trigonal MoZrSeTe3 (P3m1), neutral Zr-site vacancy, 24 atoms per supercell, pure elements as reference by optB86b-vdW (remark: doubtful: it includes the strain energy of another functional's geometry) => energy of formation 3.82 eV
tetragonal Fe2SrPAs (I4mm), neutral Fe-site vacancy, 25 atoms per supercell, pure elements as reference by PET-OMat-S (machine-learned potential) => energy of formation 0.90 eV
BeZnSe2 (Cm), neutral Be vacancy (site 2 of 2), 32-atom cell, from the pure elements by r²SCAN => energy of formation 3.83 eV
orthorhombic AlGa4InP6 (Pmm2), neutral Ga-site vacancy (site 2 of 4), 24 atoms per supercell, pure elements as reference by r²SCAN => energy of formation 4.85 eV
hexagonal Zn4Ni3 (P63/m), neutral Ni-site vacancy, supercell size: 28 atoms, chemical potential limit: Ni-rich by r²SCAN => energy of formation 0.99 eV
Nb7Ru (I4/mmm), neutral Nb vacancy (site 1 of 3), 32-atom cell, Nb-rich by HSE06 (remark: doubtful: it includes the strain energy of another functional's geometry) => energy of formation 2.58 eV
orthorhombic InLaPo2 (Amm2), neutral In-on-La antisite defect, 24 atoms per supercell, pure elements as reference by PET-MAD-S 1.6 (machine-learned potential) => energy of formation 3.62 eV
orthorhombic ZnRb2Ge (Cmcm), neutral Zn-on-Ge antisite defect, 32 atoms per supercell, pure elements as reference by MACE-MPA-0+D3(BJ) (machine-learned potential) => energy of formation 1.29 eV